gaseous TiCl3(NSi2H6)⁻ (doublet, anion of: trichloro(disilylamido)titanium) was studied in ωB97X-D3(BJ), where its zero-point energy equals 1.650 eV.
A carbon–oxygen defect pair (C_Si–O_i) in low quartz (silica) (charge +1, spin 1/2, about C1 symmetry, nucleus: Si with 4 O at 1.59 to 1.71 Å, 2.44 Å from the atom with the most spin) was studied in HSE06 (remark: the isotropic part lacks core polarization), where its principal ²⁹Si hyperfine value (smallest in size) equals 7.43 MHz, its principal ²⁹Si hyperfine value (middle in size) equals 8.71 MHz and its principal ²⁹Si hyperfine value (largest in size) equals 9.96 MHz.
Interstitial H next to interstitial H in zinc-blende SiGe in F-43m (an ordered alloy, charge 0, atom: Si with 4 Ge at 2.39 to 2.43 Å, 2.2 Å from the defect) was studied in r²SCAN, where its Bader charge of Si (ground state) equals 0.33 e and its change in the Bader charge of Si (from the perfect crystal) equals -0.02 e.
a polar o-phase (Pca21) ZrO2 (111) film with 8 layers of metal ions and vacuum on both sides (polar c axis, coverage of 4 H2O per 46 Å² on each face) was studied in r2SCAN+rVV10 (remark: not checked against measurements), where its mean bond length of O bound to 3 cations (at the polarization's negative face) equals 2.11 Å, its mean Bader charge of O bound to 3 cations (at the polarization's negative face) equals -1.32 e, its mean bond length of O bound to 4 cations (at the polarization's negative face) equals 2.19 Å, its mean Bader charge of O bound to 4 cations (at the polarization's negative face) equals -1.35 e, its mean bond length of OH bound to 1 cation (at the polarization's negative face) equals 2.10 Å and its mean Bader charge of OH bound to 1 cation (at the polarization's negative face) equals -0.68 e.
Within r²SCAN, an O atom (bonded to 2 In and 2 Zn; 3.90 Å from the defect) at an O vacancy (charge +2; the missing O was bonded to 1 In and 3 Zn; nearest metals Zn at 2.2 Å, In at 2.3 Å, Zn at 2.5 Å, Zn at 2.5 Å and Zn at 3.4 Å) in amorphous In-Ga-Zn oxide (In:Ga:Zn = 3:1:2) (remark: not checked against measurements; a learned potential made the glass; without the cell's charged background, about 0.2 eV higher per unit of positive charge; with the core hole its sign may differ) is found to have an initial-state O 1s binding-energy shift (relative to its element's mean in the defect-free film) of 0.20 eV and an initial-state O 1s binding-energy shift (relative to the same atom without the defect) of 0.06 eV.
Within PBE0-D3(BJ)//ωB97X-D3(BJ), the gas-phase dissociative ionization e⁻ + InCpCl2 → InCpCl⁺ (rearranged) + Cl + 2 e⁻ (remark: not checked against measurements) is found to have a thermochemical threshold energy at 0 K of 10.42 eV.
Within r2SCAN+rVV10, an inhibitor layer of trimethylamine (bound by NMe3 → C3H8N* + ½ H2) on bare Cu(111) slab (lateral cell area: 1.48 nm²) (remark: this method missed its lab check on layers' densities and losses; the full layer is unfavourable at 200 °C and 100 Pa; this layer may not form) is found to have a reaction energy per added molecule (from 2 to 2.7 per nm²) of 0.30 eV and a reaction energy per added molecule (from 2.7 to 3.4 per nm²) of 0.80 eV.
Tetrakis(dimethylamido)hafnium adsorbed on a full inhibitor layer of 3-hexyne (bound by hexyne → C6H9* + ½ H2; 3.4 per nm²) on bare Co(0001) slab (lateral cell area: 1.47 nm²) was studied in r2SCAN+rVV10 (remark: not checked against measurements), where its molecular adsorption energy (negative if bound) equals -0.76 eV.
a polar o-phase (Pca21) HfO2 (010) film with 4 layers of metal ions and vacuum on both sides (polar c axis, coverage of 2 H2O per 26 Å² on each face) was studied in HSE06 on r2SCAN+rVV10 geometries (remark: the same calculation in r2SCAN+rVV10 missed its lab check), where its surface energy (mean of both faces, relative to the crystal and free H2O at 0 K) equals -0.1 J/m² and its energy change from the bare film (per H2O taken up, negative if favorable) equals -1.632 eV.
SiFI2* → SiFI* + I* on the Si-terminated tetragonal WSi2(112) surface was studied in harmonic transition-state theory on r2SCAN+rVV10//rev-vdW-DF2 (remark: the same calculation in rev-vdW-DF2 missed its lab check on barriers; the surface itself rearranges), where its log10 of the forward rate constant in s⁻¹ (200 °C) equals 12.3, its log10 of the forward rate constant in s⁻¹ (300 °C) equals 12.3, its log10 of the forward rate constant in s⁻¹ (400 °C) equals 12.3 and its log10 of the backward rate constant in s⁻¹ (300 °C, per site at unit coverages) equals 8.7.
Within rev-vdW-DF2//r2SCAN+rVV10, tetrakis(dimethylamido)hafnium adsorbed on a full inhibitor layer of trimethoxy(propyl)silane (bound by Si(nPr)(OMe)3 + H* → SiC5H13O2* + CH4O; 1.8 per nm²) on TiN(111) + 1 ML O (next-layer N sites) + 1/3 ML H (on O) (lateral cell area: 1.62 nm²) (remark: not checked against measurements) is found to have a molecular adsorption energy (negative if bound) of -0.80 eV.
the reconstructed fluorinated wurtzite ZnO(10-10) surface bearing F, after adsorption of 0.7 HF molecules per nm² (lateral cell area of 1.34 nm²) was studied in r2SCAN+rVV10 (remark: a rebuilt layer, which a real surface needn't reach), where its mean Bader charge before the modification (lifted surface O bonded to 1 H of the added atoms) equals -1.28 e, its mean Bader charge after the modification (lifted surface O bonded to 1 H of the added atoms) equals -1.21 e, its mean length of the intact back bonds to Zn before the modification (lifted surface O bonded to 1 H of the added atoms) equals 2.008 Å and its mean length of the intact back bonds to Zn after the modification (lifted surface O bonded to 1 H of the added atoms) equals 1.947 Å.